a shorted capacitor of polar (Pca21) ZrO2 (001) between Au(111) electrodes, 8 cation planes thick, fcc Au strained to fit the film, abrupt single-domain model, polarization counted from cubic fluorite
functional: PBEsol on r2SCAN+rVV10 geometries
remark: the same calculation in HSE06 missed its lab check; an electrode reconstructed
Schottky barrier for electrons Φ_Bn (P away from the contact): 2.37 eV
n-type SBH (polarization into the interface): 2.54 eV
Φ_p (P pointing away from the interface): 1.53 eV
p-type Schottky barrier with polarisation pointing towards the interface: 1.37 eV

hexagonal boron nitride, antisite B on the N sublattice complexed with a C atom occupying a N lattice site, at the measured lattice, charge 0, spin 1/2, about C1 symmetry, nucleus: B with 2 N at 1.42 Å and 1 B at 1.60 Å, 1.6 Å from the atom with the most spin
functional: HSE06
remark: in a test radical the isotropic part was over 25% off the all-electron value
isotropic ¹¹B hyperfine coupling constant: 4.90 MHz
¹¹B anisotropic hyperfine constant b (A∥ = a + 2b): 5.87 MHz

CHCHCCHCHCC* dissociation to CHCHCCHCH* + C2* on NiAl(100)-Al
functional: harmonic transition-state theory on optB88-vdW//rev-vdW-DF2
remark: the same calculation in rev-vdW-DF2 missed its lab check on barriers
log10 of the forward rate coefficient in s⁻¹ at 200 °C: 2.7
log10 of the forward rate coefficient in s⁻¹ at 300 °C: 4.6
log10 of the forward rate coefficient in s⁻¹ at 400 °C: 6.0
log10 of the site-normalized backward rate constant in s⁻¹ at unit coverages, 300 °C: 0.9

aluminum nitride, Hf atom occupying an Al lattice site complexed with H at an interstitial site, charge -1, spin 1/2, about C1 symmetry, nucleus: Hf with 1 H at 1.86 Å and 4 N at 2.03 to 2.15 Å, part of the defect and with the most spin
functional: HSE06
remark: hardly checked against measurements for such a metal; the orbital term is left out, and may be large; the isotropic part lacks core polarization
¹⁷⁷Hf A-tensor eigenvalue of smallest magnitude: 86.4 MHz
intermediate-magnitude principal value of the ¹⁷⁷Hf hyperfine tensor: 89.8 MHz
¹⁷⁷Hf HFC principal value A_ii (greatest in magnitude): 160 MHz

dissociation of [Ru(C₅H₇O₂)(H₂O)₄]⁺ into [Ru(C₅H₇O₂)(OH)(H₂O)₃] and H⁺ in aqueous solution, ligand, in any protonation state: acetylacetonate
functional: r2SCAN-D4/SMD//B3LYP-D4 with 12 explicit outer waters
remark: the same calculation in ωB97M-V/SMD missed its lab check; the method's mean absolute error on like measurements is 2.6 log units
pK_a at 25 °C: 6.4

O vacancy capturing one H in amorphous In-Hf-O (In:Hf = 5:1), mean over sites
functional: HISS
remark: a learned potential made the glass; not checked against measurements; leaves out levels buried in the valence band, so may be too shallow; some of its traps are shallow in r2SCAN, and may ionise in a larger cell
E_d − E_C (filled KS defect level), q = -1: -1.17 eV

zinc-blende GaAs [F-43m], Mg on Ga's site next to O on As's site, charge -2, atom: Mg with 1 O at 1.99 Å, 3 As at 2.69 to 2.74 Å and 1 Ga at 2.87 Å, part of the defect
functional: HSE06 ΔSCF on r2SCAN geometries
remark: such values missed their lab check, which had only other elements; one k-point can split like atoms by about 0.3 eV; the frozen core may make Mg's shifts 10 to 20% too large
Mg 2p core-level shift with respect to Mg_Ga in the -1 charge state: 0.40 eV

H₂PO₄⁻ attack on a Sn(OH)₃-OSn(OH)₃ cluster representing SnO₂ with Sn–O bond rupture in aqueous medium, 3 further explicit waters, etchant at 1 mol/L, a path on which the metal first binds the new group
functional: PBE0-D3(BJ)/SMD//B3LYP-D4
remark: this method missed its lab check; rough, as its top isn't a saddle; the metal has fewer neighbors than in many solids, so may react far more easily than its film; the metal may hold too few waters; ωB97M-V's barriers on metals are below measured ones; forms with a further bridge, which can be much lower, were left out
per-bond log10 TST rate (rate in s⁻¹) for 1 M etchant at T = 25 °C: 6.5